First-principles data

amorphous oxide of In and Zn in the atomic ratio 1:2, Zn atom (neighbours O at 1.89, 1.96, 1.99 and 2.00 Å; nearest metal Zn at 2.92 Å; 2.22 Å from the defect) at an O vacancy (charge +2; the missing O was bonded to 2 In and 2 Zn; nearest metals Zn at 2.2 Å, In at 2.5 Å, In at 2.6 Å, Zn at 2.7 Å and Zn at 3.1 Å) | r²SCAN (remark: not checked against measurements; a learned potential made the glass; without the cell's charged background, about 0.2 eV higher per unit of positive charge; with the core hole its sign may differ) | initial-state zinc 1s core-electron binding energy minus its mean value in the film without defects: 0.08 eV | initial-state zinc 1s core-electron binding energy minus that of the same atom without the defect: 0.64 eV
amorphous oxide of In and Zn in the atomic ratio 2:1, Zn atom (bonded to 4 O; 3.84 Å from the defect) at an O vacancy with one H 2.8 Å away (charge -1; as H on metal; the missing O was bonded to 3 In; the metals nearest to the vacant site are In at 1.4 Å, Zn at 2.0 Å, Zn at 2.4 Å, In at 2.5 Å and Zn at 3.2 Å) | r²SCAN (remark: not checked against measurements; a learned potential made the glass; the structure isn't a minimum in HSE06; it may ionize in a larger cell; metals trap two of the electrons, and in HSE06 such forms are almost never as stable as charge +1; without the cell's charged background, about 0.2 eV higher per unit of positive charge; with the core hole its sign may differ) | initial-state zinc 1s core-electron binding energy minus its mean value in the film without defects: 0.27 eV | initial-state zinc 1s core-electron binding energy minus that of the same atom without the defect: -0.03 eV